Formula  Symmetry  Functional  Volume per atom [Å3/atom]
SnAu2H8  P-1  rev-vdW-DF2  11.4